Simulation summary

1. PbMg2Cl6 (space group P-31m): DFT (r2SCAN) shear modulus 16 GPa, Young's modulus (Y) 42 GPa
2. HfMnSb2 (space group P-3m1): DFT-PBEsol formation energy -0.23 eV per atom
3. Rb2Sr(SeO4)2 (space group R-3m): hybrid DFT (HSE06) computed minimum direct band gap 6.07 eV
4. ordered Sr0.75Ca0.25O (space group Pm-3m): the RPA on formation and cohesion (on r2SCAN's orbitals) RPA cohesive energy 5.05 eV per atom, RPA formation energy -3.06 eV per atom